Computed values

[HSE] Ba2Ca2SiGeTe8 (Pm): calculated band-gap energy = 1.16 eV
[HISS] Pb5Se4Te (C2/m), uniaxial [001] strain of -0.75%: calculated band-gap energy = 0.90 eV
[r²SCAN] intermetallic Ti2Au (I4/mmm): calculated band-gap energy = 0.00 eV
[HSE] Zn6S5O (Pm): calculated band-gap energy = 2.15 eV